Task: estimate the PBEsol result for cubic GaRh2Mn [Fm-3m] (uniaxial ε_[001] = +1.5%, ε_⊥ = 0).
Answer: lowest optical phonon at the zone centre (negative if imaginary) 177.2 cm⁻¹

Q: What does rVV10 give for monoclinic HgLiI3 [C2/m]?
A: The lowest optical phonon at the zone centre (negative if imaginary) is 17.44 cm⁻¹.

Q: What does PET-OMat-S (machine-learned potential) give for HfTaV4 [F-43m]?
A: The lowest optical phonon at the zone centre (negative if imaginary) is 134.0 cm⁻¹.

Q: What does PBEsol give for hexagonal AlRbPH [P6_3mc] ((0001) plane strained biaxially by -3%)?
A: The lowest optical phonon at the zone centre (negative if imaginary) is 63.14 cm⁻¹.

Q: What does PBEsol give for tetragonal HfScO [P4/nmm]?
A: The lowest optical phonon at the zone centre (negative if imaginary) is 108.6 cm⁻¹, the resistivity from phonons at 300 K (in the basal plane) is 53.42 μΩ cm, the resistivity from phonons at 300 K (along c) is 36.55 μΩ cm, the electron-phonon coupling constant λ is 0.637 and the electrons' mean free path at 300 K is 3.239 nm.

Q: What does HSE06 give for Pb6S5Se [C2/m]?
A: The lowest optical phonon at the zone centre (negative if imaginary) is 15.38 cm⁻¹.

Q: What does PBEsol give for Cs4Na2PAs [P-6m2]?
A: The lowest optical phonon at the zone centre (negative if imaginary) is 30.14 cm⁻¹.

Q: What does EAM (force field) give for tetragonal CuPd2 [I4/mmm] (keeping the Au2Cu lattice)?
A: The lowest optical phonon at the zone centre (negative if imaginary) is 91.14 cm⁻¹.

Q: What does HSE06 give for tetragonal RhNiBaP2 [I-4m2]?
A: The lowest optical phonon at the zone centre (negative if imaginary) is 81.82 cm⁻¹.

Task: estimate the PET-OMAD-S (machine-learned potential) result for trigonal AlGa4ScAs6 [P3m1].
Answer: lowest optical phonon at the zone centre (negative if imaginary) 15.24 cm⁻¹

Task: estimate the r2SCAN result for monoclinic Sn3InC3N [Pm].
Answer: lowest optical phonon at the zone centre (negative if imaginary) 95.68 cm⁻¹

Task: estimate the PBEsol result for tetragonal HfBaN2 [P4/nmm].
Answer: lowest optical phonon at the zone centre (negative if imaginary) 66.80 cm⁻¹

Q: What does EAM (force field) give for tetragonal PdPt8 [I4/mmm]?
A: The lowest optical phonon at the zone centre (negative if imaginary) is 83.60 cm⁻¹.

Q: What does HSE06+D3(BJ) give for HfTi2S4Se2 [P-3m1]?
A: The lowest optical phonon at the zone centre (negative if imaginary) is 29.35 cm⁻¹.

Task: estimate the PET-OMat-S (machine-learned potential) result for monoclinic PtBa4 [P2/m].
Answer: lowest optical phonon at the zone centre (negative if imaginary) 35.39 cm⁻¹

Q: What does PBEsol give for tetragonal PbRb2F2Cl2 [I4/mmm] (keeping the Cs2PbF2Cl2 lattice)?
A: The lowest optical phonon at the zone centre (negative if imaginary) is -38.65 cm⁻¹.

Q: What does PBEsol give for tetragonal AuBGeO4 [I-4]?
A: The lowest optical phonon at the zone centre (negative if imaginary) is 34.18 cm⁻¹.

Q: What does PBEsol give for cubic AgLaSrGe [F-43m]?
A: The lowest optical phonon at the zone centre (negative if imaginary) is 73.91 cm⁻¹, the electron-phonon coupling constant λ is 0.136 and the electrons' mean free path at 300 K is 24.02 nm.

Task: estimate the rVV10 result for monoclinic Sb4Se4TeS [P2/m] (under biaxial strain of -1.5% in the (001) plane, other dimensions fixed) (remark: doubtful: differences from other cells or methods may come from unequal k-meshes, smearings or other settings).
Answer: lowest optical phonon at the zone centre (negative if imaginary) 20.16 cm⁻¹

Q: What does HSE06 give for Ni2InAuSn2 [P-4m2] (on the lattice of Cu2InAuSn2)?
A: The lowest optical phonon at the zone centre (negative if imaginary) is 55.91 cm⁻¹.

Task: estimate the r2SCAN+rVV10 result for monoclinic GaTlSSe [C2/m] (uniaxial [100] strain of -1.5%).
Answer: lowest optical phonon at the zone centre (negative if imaginary) 32.29 cm⁻¹

Task: estimate the PBEsol result for tetragonal GaBa2O3Br [P4/nmm] (keeping the Ba2InO3Br lattice).
Answer: lowest optical phonon at the zone centre (negative if imaginary) -142.3 cm⁻¹, mean electronic relative permittivity 4.649, long-wavelength refractive index (mean over directions) 2.156 and birefringence (extraordinary less ordinary index) -0.098

Task: estimate the GFN1-xTB (tight binding) result for orthorhombic Ga3In2BP6 [Pmm2].
Answer: lowest optical phonon at the zone centre (negative if imaginary) 42.72 cm⁻¹

Q: What does LDA give for B11 AuTi (uniaxial [001] strain of +2.4%)?
A: The lowest optical phonon at the zone centre (negative if imaginary) is 104.7 cm⁻¹.

Q: What does rVV10 give for trigonal SnPb5S5Te [P3m1] ((11-20) plane strained biaxially by -3%)?
A: The lowest optical phonon at the zone centre (negative if imaginary) is 22.47 cm⁻¹.

Q: What does LDA give for CsCl-type AlRh ((111) plane strained biaxially by +1%)?
A: The lowest optical phonon at the zone centre (negative if imaginary) is 277.3 cm⁻¹.

Q: What does r2SCAN give for CdAlSbSe [R3m]?
A: The lowest optical phonon at the zone centre (negative if imaginary) is 44.63 cm⁻¹.

Task: estimate the PET-OMAD-S (machine-learned potential) result for tetragonal AlSi5Mo2Ru4 [I4/mmm].
Answer: lowest optical phonon at the zone centre (negative if imaginary) 95.66 cm⁻¹

Task: estimate the MACE-MPA-0 (machine-learned potential) result for tetragonal In2Cu2NiPdZr2 [P-4m2].
Answer: lowest optical phonon at the zone centre (negative if imaginary) 26.83 cm⁻¹

Q: What does PBEsol give for tetragonal CuSiP2 [I-42d]?
A: The lowest optical phonon at the zone centre (negative if imaginary) is 97.18 cm⁻¹.

Task: estimate the r2SCAN result for cubic V2RbCsN4 [F-43m].
Answer: lowest optical phonon at the zone centre (negative if imaginary) 57.97 cm⁻¹

Task: estimate the PBEsol result for tetragonal Ga6RhSr [P4/mmm].
Answer: lowest optical phonon at the zone centre (negative if imaginary) 64.04 cm⁻¹, resistivity from phonons at 300 K (in the basal plane) 16.85 μΩ cm, resistivity from phonons at 300 K (along c) 33.58 μΩ cm, electron-phonon coupling constant λ 0.493 and electrons' mean free path at 300 K 7.569 nm